Crystal; Case; Functional; Remark; Principal ¹⁷⁷Hf hyperfine value (smallest in size) [MHz]; Principal ¹⁷⁷Hf hyperfine value (middle in size) [MHz]; Principal ¹⁷⁷Hf hyperfine value (largest in size) [MHz]
monoclinic HfO2; vanadium on the hafnium site, charge -1, spin 1, about C1 symmetry, nucleus: Hf with 7 O at 2.07 to 2.26 Å, 3.39 Å from the atom with the most spin, mean of 2 alike; hybrid DFT (HSE06); "hardly checked against measurements for such a metal; the isotropic part lacks core polarization"; 3.14; 3.36; 3.74